## surface-bound Ni(PF3)3 on aluminum-terminated Ni2Al3(10-11)
rev-vdW-DF2 results
remark: some starts fell apart, so it may be short-lived
net Bader charge on the adsorbate: -1.21 e
work function change on adsorption (one adsorbate per 1.93 nm²): 0.39 eV
highest harmonic wavenumber of the adsorbate: 839 cm-1

## CHCHCC(O)CH2CH2CC/Ir(100) adsorption system
rev-vdW-DF2 results
net Bader charge on the adsorbate: -1.18 e
work function change on adsorption (one adsorbate per 1.19 nm²): -1.12 eV
highest harmonic wavenumber of the adsorbate: 3026 cm-1

## GeH4 adsorbed on Ge(100)-(2×1) with one OH and one H per dimer, all OH on the same side of the row, coverage 0.78 per nm², intact
r²SCAN+rVV10 results
net Bader charge on the adsorbate: 0.01 e
vacuum level shift on adsorption: 0.01 eV

## HCO adsorbed on Ru(0001) precovered with 2.5 acac per nm², 1.59 nm² cell, acac: acetylacetonate
rev-vdW-DF2 results
remark: an adsorbed state may be short-lived
net Bader charge on the adsorbate: -0.56 e
work function change on adsorption: 0.02 eV
highest harmonic wavenumber of the adsorbate: 2762 cm-1